Calculated properties

Mg2Os4Si5 in Ibam was studied in DFT (r2SCAN), where its crystallographic density D_x equals 10.08 g/cm³, its energy above the convex hull of competing phases equals 206 meV/atom, its energy of cohesion equals 5.59 eV per atom and its N(E_F) equals 0.15 per eV per atom.